Simulation summary

Task: estimate the HSEsol result for the aluminum-aluminum pair (AlGe–AlGe) in rutile GeO2 [P4_2/mnm, tetragonal] (in its lowest form at each charge) (remark: not checked against measurements).
Answer: transition level above valence band (0/-1) 0.15 eV, pressure coefficient of the transition level's height above the valence band (0/-1) -5 meV/GPa and pressure coefficient of the transition level's depth below the conduction band (0/-1) 57 meV/GPa

Task: estimate the r2SCAN result for Er-doped antipolar orthorhombic Pbca Hf0.5Zr0.5O2 with 6.25% Er on the cation sites and 1.56% charge-compensating O vacancies on the O sites (clamped to the polar phase's (111) plane at +2% biaxial strain, in its own lowest orientation, one quasi-random Hf15Zr15Er2O63 cell) (remark: not checked against measurements).
Answer: shortest edge of the pseudocubic cell 5.092 Å, middle edge of the pseudocubic cell 5.147 Å and longest edge of the pseudocubic cell 5.299 Å

Q: What does HSE06 give for Mg on In's site next to N on O's site in bixbyite In2O3 [Ia-3] (charge +1, spin 1/2, on the In site with 6 O at a mean 2.19 Å, about C1 symmetry, nucleus: O with 4 In at 2.14 to 2.24 Å, 2.72 Å from the atom with the most spin)?
A: The isotropic ¹⁷O hyperfine coupling a is -15.6 MHz, the axial ¹⁷O hyperfine coupling b (A∥ = a + 2b) is -6.24 MHz, the quadrupole coupling eQVzz/h of ¹⁷O is 1.72 MHz, the field-gradient asymmetry η is 0.22, the net spin on the atom (in its Voronoi cell) is 0.035 electrons and the net s spin on the atom (in its PAW sphere) is 0.002 electrons.

Q: What does r²SCAN on HSE06 geometries give for cadmium incorporated on the aluminum sublattice (CdAl) in AlN (charge +1, spin 1, about C1 symmetry, nucleus: N with 3 Al at 1.89 to 1.92 Å and 1 Cd at 2.20 Å, with the most spin, mean of 2 alike) (remark: in a test radical the isotropic part was over 25% off the all-electron value)?
A: The isotropic ¹⁴N hyperfine coupling a is 13.8 MHz and the axial ¹⁴N hyperfine coupling b (A∥ = a + 2b) is 11.7 MHz.